| crystal | space group | system | functional | remark | weakest principal phosphorus-31 hyperfine coupling [MHz] | ³¹P principal hyperfine coupling constant (intermediate in magnitude) [MHz] | strongest principal phosphorus-31 hyperfine coupling [MHz] |
|---|---|---|---|---|---|---|---|
| zinc-blende GaP | F-43m | Ti(Ga), charge 0, spin 1/2, about D2 symmetry, nucleus: P with 4 Ga at 2.36 Å, 5.95 Å from the atom with the most spin, mean of 4 alike | HSE06 | the isotropic part lacks core polarization | 1.63 | 1.70 | 2.29 |